Task: estimate the rev-vdW-DF2 result for the surface reaction Mo(NH)(OH)Cl(ads) → Mo(NH)(OH)(ads) + Cl(ads) on the Mo/N-terminated (001) plane of β-Mo$_{2}$N.
Answer: Mo-Cl distance in the transition state (breaking bond) 2.92 Å, magnitude of the transition state's imaginary frequency (rigid slab) 45 cm-1, net Bader charge on the adsorbate in the transition state -1.04 e and zero-point correction to the forward barrier -0.02 eV

Task: estimate the HSE06 on r2SCAN geometries result for β-Ga$_{2}$O$_{3}$ (space group C2/m) doped with 3.2×10²¹ cm⁻³ In (8.33% substitution on the Ga sublattice) (ordered neutral dopants, site CN = 6 (O neighbors), undoped-host lattice (r2SCAN), w/o SOC) (remark: this method missed its lab check).
Answer: calculated change in the band gap on doping (between the host-like band edges) 0.044 eV

Task: estimate the LAK on r2SCAN geometries result for an O atom (bonded to 2 In, 1 Ga and 1 Zn; 2.99 Å from the defect) at an O vacancy (charge +2; the missing O was bonded to 2 In and 2 Ga; nearest metals Ga at 2.0 Å, Ga at 2.3 Å, In at 2.5 Å, In at 2.5 Å and Ga at 3.0 Å) in a-InGaZnO$_{4}$ obtained at a quenching rate of 3 K ps⁻¹ (remark: such values missed their lab check; a learned potential made the glass).
Answer: quadrupole coupling C_Q of ¹⁷O -1.18 MHz

Q: What does transition-state theory on r2SCAN+rVV10 give for 1,2,4-triazole adsorbed on bare (110) face of tungsten (at a gas pressure of 10 Pa, in a 1.13 nm² simulation cell)?
A: The log10 of the equilibrium fractional coverage by the intact molecule, ignoring reactions (250 °C) is 0.0.

Q: What does scalar-relativistic r2SCAN give for the argon–palladium neutral-atom pair in isolation (for the lowest-energy unrestricted determinant found)?
A: The net number of unpaired spins (2 Å apart) is 0.00, the net number of unpaired spins (2.2 Å apart) is 0.00 and the net number of unpaired spins (2.4 Å apart) is 0.00.

Task: estimate the PBE0-D3(BJ)//ωB97X-D3(BJ) result for the gas-phase dissociative electron attachment e⁻ + MoO2(OiPr) → MoO(OiPr)⁻ + O (remark: not checked against measurements).
Answer: thermochemical threshold energy at 0 K 5.37 eV

Task: estimate the r2SCAN+rVV10 result for a free-standing (110) film of 8 cation layers cut from monoclinic (P21/c) ZrO2 (with 1 HF taken up on each face per 39 Å² cell) (remark: not checked against measurements; sensitive to the arrangement of H; the k-mesh can miss a band edge).
Answer: electron affinity (from the bulk band edge, mean of both faces) 3.50 eV

Task: estimate the HSE06 result for a nearest-neighbor Ga$_\text{In}$–V$_\text{In}$ pair in cubic diindium trioxide (S = 1/2 center of charge 0 and roughly C1 symmetry, on one In site coordinated by 6 O at 2.19 Å on average and another by 6 O at 2.19 Å on average).
Answer: net spin on all the Ga atoms 0.00 electrons, net spin on all the In atoms 0.00 electrons and net spin on all the O atoms 1.00 electrons

Task: estimate the DD-PBE0 on HSE06 geometries result for Ag$_\text{Si}$ in diamond cubic elemental silicon (No. 227) (charge -1, spin 1, about C3v symmetry, nucleus: Si with 4 Si at 2.36 Å, 5.94 Å from the atom with the most spin, mean of 6 alike) (remark: the ground state is unsure).
Answer: net spin on the atom (in its Voronoi cell) 0.034 electrons

Q: What does r2SCAN+rVV10 give for vacancy-compensated Sr-doped ZrO$_{2}$ (monoclinic, P21/c) with 6.25% Sr on cation sites and 3.12% vacancies on O sites (polar-phase (001) in-plane lattice, ε$_{∥}$ = +2%, this phase in its lowest-energy epitaxial orientation, single quasirandom Zr$_{30}$Sr$_{2}$O$_{62}$ supercell) (remark: the monoclinic phase is strongly distorted)?
A: The effective coordination number of Sr is 5.7, the mean bond length of Sr is 2.398 Å, the effective coordination number of Zr is 6.4, the mean bond length of Zr is 2.135 Å, the effective coordination number of O is 3.3 and the mean bond length of O is 2.142 Å.

Task: estimate the B3LYP-D4/C-PCM with no outer waters result for Ru(C$_{3}$H$_{4}$N$_{2}$)(H$_{2}$O)$_{5}$³⁺ (aq) (octahedral, doublet, ligand bound by 1 ring N, protonated at ring N; ligand, in any protonation state: imidazole).
Answer: bond length from Ru to the ligand's ring N 2.000 Å, shortest bond length from Ru to water 2.037 Å and longest bond length from Ru to water 2.095 Å

Q: What does HSE06-D3(BJ)//r2SCAN+rVV10 give for the reaction Ru(acac)2(CO)2 → Ru(acac)2(CO)* + CO (Ru(acac)2(CO)2 = bis(acetylacetonato)dicarbonylruthenium) at a full inhibitor layer of acetic acid (bound by AcOH + OH* → C2H3O2* + H2O; 3.4 per nm²) on amorphous SiO$_{2}$ with 4.1×10¹⁴ OH/cm² (surface cell area 1.45 nm²) (remark: not checked against measurements; one patch of a glass that a learned potential made; the separated products may be too high; the slab has a lower form)?
A: The reaction energy (from the separated reactants to the separated products) is 1.30 eV.